Simulation summary

Re2Al in #139 was studied in MS2, where its energy of formation equals -0.25 eV per atom.